According to LAK on r2SCAN geometries, a Zn atom (bonded to 4 O; 3.99 Å from the defect) at an O vacancy (charge +2; the missing O was bonded to 2 Ga and 1 Zn; nearest metals Zn at 1.6 Å, Ga at 2.3 Å, Ga at 2.3 Å, Ga at 2.6 Å and Ga at 3.2 Å) in InGaZnO4 in the amorphous phase (remark: such values missed their lab check; a learned potential made the glass) has a QCC C_Q for Zn-67 of 23.6 MHz.